First-principles data

Within RPBE-D3//r²SCAN+rVV10, AlMe3 adsorbed on bare InP(110) (coverage 0.68 per nm², intact) (remark: the same calculation in r2SCAN+rVV10 missed its lab check; counts from the monomer, though the vapour can be largely dimers) is found to have an adsorption energy E_ads (negative = exothermic) of -1.12 eV.
Within HSE06-D3//r²SCAN+rVV10, OH on an a-HfO₂ slab with a surface density of 6.7 F per nm² (molecular adsorbate, areal density 0.84 nm⁻²) (remark: not checked against measurements; one small patch, and a learned potential made the glass; the surface is metastable, as it has a lower form; a bond of the surface opens) is found to have an adsorption energy E_ads (negative = exothermic) of -1.58 eV.